Calculated properties

[r2SCAN+rVV10] CoNi2PZr (Pmm2): enthalpy of formation = -0.74 eV per atom
[r²SCAN] N4WZr2 (Cm): enthalpy of formation = -1.30 eV per atom
[r2SCAN+rVV10] FGaPt2Se5 (C2/m): enthalpy of formation = -0.81 eV per atom
[r²SCAN] FeGaPt (P6_3/mmc): enthalpy of formation = -0.39 eV per atom